crystal	symmetry	case	method	remark	result	lab value
Hf4SnS9Se	P3m1	at 2 GPa	TASK	-	conduction-band effective mass 0.56 m0	-
Cu2GaAlO4	P-3m1, no. 164	(0001) biaxial strain, ε = +1.6%	LDA	-	conduction-band effective mass 0.55 m0	-
MoCo2Pt	I4/mmm, no. 139	external pressure of 2.5 GPa	LDA	-	total magnetic moment per atom 0.0 μB/atom	-
36H-silicon carbide	-	-	r²SCAN+D4	-	conduction-band effective mass 0.49 m0	SiC (phase not stated): electron mass = 0.6 m_e (mean value)
YC2	C2/c	-	r²SCAN	-	mean density of states in a window of roughly ±0.2 eV centred on EF 0.256 states/eV per atom; isotropic shear modulus μ (Hill approximation) 45.98 GPa; Hill Young's modulus EH 120.0 GPa; Poisson's ratio νH in the Hill approximation 0.305; vL (polycrystal) 6.074 km s⁻¹; vt (polycrystal) 3.220 km s⁻¹	-
MgMo5Se8	F-43m, no. 216	-	r²SCAN	doubtful	directionally averaged hole effective mass (harmonic mean) 1.298 m0	-
HgN2	C2/m, no. 12	-	HSE	-	theoretical lowest direct bandgap 1.512 eV	-
CrV3C2N2	P-6m2, no. 187	-	MACE-MPA-0 (machine-learned potential)	-	atomic volume 9 Å3/atom	-
Mg4SeSTe2	C2, no. 5	-	r²SCAN	-	atomic volume 29 Å3/atom	-
Be3Hg3SeTe5	P3m1, no. 156	-1% [0001] uniaxial strain	r²SCAN	-	energy relative to the unstrained structure 0.807 meV atom⁻¹; σ_uniaxial (tensile > 0) -0.952 GPa	-
Sr3Zn6Sn3PbGe2	Fmm2, no. 42	-	GGA-PBEsol	-	E_f -0.3 eV atom⁻¹	-
Cu2InAlSSe3	P1, no. 1	-	PET-OMAD-S (machine-learned potential)	without LO-TO splitting	top zone-centre optical mode 395 1/cm	-